r2SCAN+rVV10 gives ordered Ta<sub>0.2</sub>Nb<sub>0.8</sub>P [No. 166] (under an applied pressure of 6 GPa) a DOS within ~0.2 eV of E<sub>F</sub> of 0.685 states/eV per atom.

MS0 predicts that Pd1 Sc2 Si2 [No. 12] (remark: doubtful: it includes the strain energy of another functional's geometry) has an E<sub>f</sub> of -0.88 eV/atom.